Calculated properties

r²SCAN predicts that Sc2CoNi3 (R-3m) has an absorption of a small sphere in water (400 to 700 nm) of 16 μm²/μm³ and an absorption of a small sphere in water (700 to 1350 nm) of 3.9 μm²/μm³. r²SCAN gives AuSc<sub>3</sub>Si<sub>3</sub> (C2/m, #12) an absorption of a small sphere in water (400 to 700 nm) of 14 μm²/μm³ and an absorption of a small sphere in water (700 to 1350 nm) of 6.8 μm²/μm³.